DFT results

At the HISS+SOC level, a (110)-oriented GaMgNbOs surface [F-43m] (15.5 Å thick film) shows a calculated band gap of 0.00 eV. According to HSE06, a neutral O interstitial defect (O_i) in B2GaP3 [Cm] (relative to the pure elements, supercell of 24 atoms) (remark: doubtful: it includes the strain energy of another functional's geometry) has a defect formation energy of -1.70 eV. According to LDA, AgCuInMg [F-43m] has a calculated band gap of 0.00 eV. According to LDA, the (100) surface of Ta2Al3 [Fdd2] (4.6 Å film) (remark: doubtful: it includes the strain energy of another functional's geometry) has a surface energy of 1.91 J/m2. According to BEEF-vdW, a (001)-oriented La2N4W surface [Fddd] (6.6 Å thick film) has an ionization energy of 5.16 eV. At the PET-OMat-S (machine-learned potential) level, Sc2Ag2Al [Cmmm] shows a shear modulus (Hill average) of 30.10 GPa, a Young's modulus (Hill average) of 79.96 GPa, a Poisson's ratio (Hill average) of 0.329, a longitudinal speed of sound in a polycrystal of 4.568 km/s, a transverse speed of sound in a polycrystal of 2.308 km/s and an elastic Debye temperature of 286.0 K. According to HSE06, TiTa4W5 [P4/mmm] (remark: doubtful: it includes the strain energy of another functional's geometry) has an energy of formation of -0.03 eV/atom. According to r²SCAN, Sc-site Y (Y_Sc) (site 2 of 3) in B-type scandium oxide [C2/m] (1 of 18 replaced) has a lattice constant a of 13.28 Å, a lattice constant b of 3.210 Å, a lattice constant c of 8.043 Å, a mean distance from the doped site to its 6 nearest neighbours of 2.255 Å and a change in volume per atom of 1.426 %. At the MS0 level, the (11-20) surface of IrRh2Pt [R-3m] (6.8 Å film) (remark: doubtful: it includes the strain energy of another functional's geometry) shows a surface energy of 2.76 J/m2. At the r²SCAN level, Ca-site Cd (Cd_Ca) in As4Ca2MnPd3 [P-4m2] (1 of 8 replaced) shows a substitution energy of 3.17 eV. At the r²SCAN level, In-site Sn (Sn_In) in Ca2InZn2 [P4/mbm] (1 of 6 replaced) (remark: doubtful) shows a substitution energy of -0.22 eV. At the vdW-DF-C09 level, a sheet of CdSeSnTe [R3m] (number of layers: 1) (remark: doubtful) shows an ionization energy of 4.86 eV.